Simulation summary

[DFT (HSE06)] monoclinic Cu2MnO6SnZn2 (Pm), start: HSE06: band gap of the HSE06 run from which G0W0 starts = 1.77 eV
[DFT (HSE06)] monoclinic Cu2Ge3O8 (C2/m): band gap of the HSE06 run from which G0W0 starts = 3.72 eV
[DFT (HSE06)] monoclinic GaO6V2 (Cm): band gap of the HSE06 run from which G0W0 starts = 1.87 eV
[DFT (HSE06)] monoclinic Cu3MnNaO6Te (C2), start: HSE06: band gap of the HSE06 run from which G0W0 starts = 1.91 eV